Simulation summary

## hydroxyl-terminated monoclinic HfO2(-111) with 2.3 terminal and 2.3 bridged OH per nm², band of the O-H stretch of hydrogen-bonded OH bonded to two Hf (2 modes per cell) at the reacting site before the step O-H* + Si2Cl6 → O-Si(SiCl3)Cl2* + HCl (SiCl3 = trichlorosilyl), lateral cell size 1.3 nm²
PBEsol results
remark: not checked against measurements; rough, from few k-points
I_IR per cell (in-plane, x + y): 5000 km/mol

## α-cristobalite SiO2(101) surface with 4.9 single silanol groups per nm², band of the Si-O stretch of OH bonded to Si (mixed with the motion of the slab's own bonds; one mode per cell) at the reacting site before the step O-HfCl3* + H2 → O-HfHCl2* + HCl (earlier: HfCl4 binds at O-H and loses Cl as HCl), lateral cell size 1.6 nm²
rev-vdW-DF2 results
remark: not checked against measurements
IR intensity per cell from the dynamic dipole normal to the surface: 14 km/mol

## bare Si(100), with buckled dimers (p(2×2)), band of the Si-N stretch of N bonded to two C and Si (mixed with the symmetric N-C stretch of CH3 bonded to N; one mode per cell) at the reacting site after the step SiMe3(NMe2) → SiMe3* + NMe2*, 1.2 nm² cell
rev-vdW-DF2 results
remark: not checked against measurements; the product may have lower forms
IR intensity per cell from the dynamic dipole normal to the surface: 3.7 km/mol

## hydroxylated α-Al2O3(0001), with 15.3 bridging OH per nm², band of the bend of OH bonded to two Al (the highest in wavenumber of 3 such; one mode per cell) at the reacting site after the step O-H* + O-MoF5* → (O)2MoF4* + HF (earlier: MoF6 binds at O-H and loses F as HF), 1.4 nm² cell
PBEsol results
remark: not checked against measurements; the product may have lower forms
IR intensity per cell from the dynamic dipole normal to the surface: 0.2 km/mol

## bare AlN(10-10), band of the C-H stretch of CH3 bonded to N (the 6th highest in wavenumber of 6 such; one mode per cell) at the reacting site after the step Hf(NMe2)4 → Hf(NMe2)3* + NMe2*, 0.9 nm² cell
PBEsol results
remark: not checked against measurements; the product may have lower forms
IR intensity per cell from the dynamic dipole normal to the surface: 34 km/mol

## bare Ru(0001) surface, band of the antisymmetric Co-C stretch of CH bonded to two C and Co (one mode per cell) at the reacting site after the step CoCp(CO)2 → Co(C5H5)(CO)* + CO*, lateral cell size 1.0 nm²
r2SCAN+rVV10 results
remark: not checked against measurements; the product may have lower forms
IR intensity per cell from the dynamic dipole normal to the surface: 0.0 km/mol

## bare Mo(110), band of the symmetric N-H stretch of NH2 bonded to Mo and N (one mode per cell) at the reacting site after the step N2H4 → NHNH2* + H* (N2H4 dissociates at a bond to H), 1.1 nm² cell
rev-vdW-DF2 results
remark: not checked against measurements; the product may have lower forms
IR intensity per cell from the dynamic dipole normal to the surface: 2.4 km/mol

## amorphous InGaZnO4 with 6.9 OH per nm², band of the Ga-O stretch of O bonded to Ga and Si (one mode per cell) at the reacting site after the step O-SiH2(NHtBu)* + H2O → O-SiH2(OH)* + tBuNH2 (earlier: SiH2(NHtBu)2 binds at O-H and loses NHtBu as tBuNH2), 1.2 nm² cell
PBEsol results
remark: not checked against measurements; one small patch, and a learned potential made the glass; the product may have lower forms
IR intensity per cell from the dynamic dipole normal to the surface: 5.5 km/mol

## β-phase Si3N4 (0001) surface with areal densities of 6.0 NH2/nm² and 6.0 NH/nm², band of the symmetric N-H stretch of weakly hydrogen-bonded NH2 bonded to Si (one mode per cell) at the reacting site after the step N-H* + Hf(NMe2)4 → N-Hf(NMe2)3* + HNMe2, lateral cell size 1.5 nm²
rev-vdW-DF2 results
remark: not checked against measurements; the product may have lower forms
IR intensity per cell from the dynamic dipole normal to the surface: 8.3 km/mol

## bare W(110) surface, band of the Mo-O stretch of O bonded to Mo and two W (mixed with the symmetric W-O stretch of O bonded to Mo and two W; one mode per cell) at the reacting site before the step MoO2Cl* → MoO2* + Cl* (earlier: MoO2Cl2 dissociates at its bond to Cl), lateral cell size 1.1 nm²
PBEsol results
remark: not checked against measurements; other bonds also changed, which the equation doesn't show
IR intensity per cell from the dynamic dipole normal to the surface: 0.0 km/mol

## hydroxylated hexagonal La2O3(0001) at a coverage of 10.0 OH per nm², band of the Hf-O stretch of OH bonded to Hf and La (one mode per cell) at the reacting site after the step O-HfCl3* + H2O → O-HfCl2(OH)* + HCl (earlier: HfCl4 binds at O-H and loses Cl as HCl), lateral cell size 1.2 nm²
r2SCAN+rVV10 results
remark: not checked against measurements; one of several forms of this termination; the product may have lower forms; less sure, as it couples to atoms that were held
IR intensity per cell from the dynamic dipole normal to the surface: 8.7 km/mol